- defect chalcopyrite CdGa₂Te₄, reaction: release_Te: the RPA on a reaction (on r2SCAN's orbitals) energy to give off solid Te by the RPA 0.50 eV per Te atom
- CaGeTe2 (R-3m), reaction: release_Te: the RPA on a reaction (on r2SCAN's orbitals) energy to give off solid Te by the RPA -0.45 eV per Te atom
- TlGaTe₂ (I4/mcm, #140): the RPA on a reaction (on r2SCAN's orbitals, with some energies from r2SCAN+rVV10) (remark: with the correction of another form of a product) energy to give off solid Te by the RPA 0.93 eV per Te atom